Simulation summary

A (100) slab of intermetallic PtZn3 (about 8 Å thick) was studied in HSE06, where its computed bandgap equals 0.0 eV.
Within PBEsol, Fe2Cs2IBr5 (Cm) (remark: doubtful: the gap is so narrow that the bands may be crossed or inverted) is found to have a computed bandgap of 0.1 eV.
The (110) facet of rubidium cobalt nickel sulfide (Rb2Co2NiS4) (Fmmm) (4.9 Å film) was studied in HSE12s, where its computed bandgap equals 1.0 eV.
Ga2Al2Se4TeS (P1) was studied in HSE06, where its computed bandgap equals 2.7 eV.
A (010) slab of magnesium cadmium zinc telluride (MgCdZn3Te5) (about 9 Å thick (on the ordered crystal's own axes), with O for the outermost Te) was studied in PBEsol, where its computed bandgap equals 1.0 eV.
intermetallic TiCu2 (P6/mmm) was studied in r2SCAN+D3(BJ)-ATM, where its computed bandgap equals 0.0 eV.
Within TASK, the (110) facet of potassium indium selenide (KInSe) (Cmcm) (11.8 Å film) is found to have a computed bandgap of 0.5 eV.
Within HSE06, tantalum vanadium carbide (Ta2V2C3) (C2/m) is found to have a computed bandgap of 0.0 eV.
Within HSEsol, a freestanding sheet of Pd2GeO6 (C2/m) (2 layers) is found to have a computed bandgap of 3.0 eV.
Within LDA, a (111) slab of CmPd3 (about 7 Å thick) (remark: not the ground state) is found to have a computed bandgap of 0.0 eV.
ZnCd4Se2Te3 (Imm2) was studied in HSE06, where its computed bandgap equals 1.4 eV.
Within HSE06, the (100) facet of manganese nickel germanide (MnNi4Ge) (C2/m) (7.5 Å film) is found to have a computed bandgap of 0.0 eV.
Within LDA, BaSrMg12Zn8 (P-6m2) is found to have a computed bandgap of 0.0 eV.
As measured, bulk CuInS2 (I-42d) has a band gap of 1.53 eV (bulk). Within HSE03+SOC, the (100) facet of copper indium disulfide (CuInS2) (Pnma) (6.4 Å film) is found to have a computed bandgap of 2.1 eV.
Within rSCAN, Si4GeCSn2 (Pm) is found to have a computed bandgap of 0.0 eV.
intermetallic CrCo2 (Cmcm) was studied in optB86b-vdW+SOC, where its computed bandgap equals 0.0 eV.